Ir1 Ru9 in No. 187; DFT-PBEsol; bulk modulus 352 GPa
Ru2 Ta3 W1 in No. 74; DFT-PBEsol; bulk modulus 273 GPa
Fe1 Ni1 Zn2 in No. 123; PET-OMat-S (machine-learned potential); bulk modulus 133 GPa
Ga2 S2 Se2 Zn1 in No. 1; PET-OMat-S (machine-learned potential); bulk modulus 40 GPa
Ag6 Ga5 Zn1 in No. 12; DFT-PBEsol; bulk modulus 95 GPa
As3 Hf2 P3 Y4 in No. 8; PET-OMat-S (machine-learned potential); bulk modulus 95 GPa
Cs2 Se1 Te3 Ti2 in No. 1; DFT-PBEsol; bulk modulus 13 GPa
Al2 C2 Ti3 V1 in No. 164; PET-MAD-S 1.6 (machine-learned potential); bulk modulus 137 GPa